- In3N2P [Cmc21], Ti substituting for In (site 3 of 3), 1 in 12: r²SCAN density of states within about 0.4 eV of the Fermi level 0.082 states/eV per atom, spin polarisation near the Fermi level 60.98 %, net spin moment of the cell 0.778 μB, largest spin moment on one atom 0.476 μB
- ScSnO2 [R-3m], neutral Sn vacancy, 28-atom cell: GAM density of states within about 0.4 eV of the Fermi level 0.101 states/eV per atom
- Ca2AgSi3 [Fmmm]: rev-vdW-DF2 density of states within about 0.4 eV of the Fermi level 0.235 states/eV per atom
- CaMgLa4Se3S3 [P2/m]: r²SCAN density of states within about 0.4 eV of the Fermi level 0.368 states/eV per atom, energy of mixing from CaMgLa4S6 and CaMgLa4Se6 in the P2/m structure 23.39 meV/atom